Compound, Case, Method, Remark, Result
orthorhombic Pmc2₁ MgZnO2 with Mo at 2.6×10²¹ cm⁻³ on 12.5% of Mg sites, "ordered alloy, periodic array of neutral dopants, at the undoped r2SCAN lattice, site symmetry 1, no spin-orbit coupling", LAK on r²SCAN geometries, "not checked against measurements; the host is distorted throughout the cell; another form is close in energy, and other methods may prefer it; one dopant per cell can't show mixed charge states", number of delocalized host-band carriers per dopant atom 0.00
tellurium-doped 2H-WS2 (P63/mmc) at a doping concentration of 2.3×10²¹ cm⁻³ (6.25% of S sites), "bulk layered material, ordered neutral dopants, lattice constants fixed at pristine r2SCAN+rVV10 values, SOC neglected", HSE06 on r²SCAN+rVV10 geometries, not checked against measurements, number of delocalized host-band carriers per dopant atom 0.00; calculated E_C − E_V of the undoped host 1.576 eV
"Ge-substituted AlAs (F-43m, 1.56% Ge occupancy on the Al site, 3.4×10²⁰ cm⁻³)", "periodic dopants in the neutral charge state, lattice vectors of the r2SCAN-relaxed undoped host, spin-orbit effects omitted", r²SCAN, not checked against measurements; one dopant per cell can't show mixed charge states, number of delocalized host-band carriers per dopant atom 0.00
"3.0×10²¹ cm⁻³ Cd-doped SiC (polytype 4H, P63mc, C-site dopant fraction 6.25%)", "neutral dopants periodically arranged on hexagonal sites (4 Si neighbors, symmetry 3m), undoped lattice constants from r2SCAN, SOC omitted", HSE06 on r²SCAN geometries, "not checked against measurements; the structure may be peculiar to so small a cell; another form is close in energy, and other methods may prefer it; one dopant per cell can't show mixed charge states", number of delocalized host-band carriers per dopant atom 0.00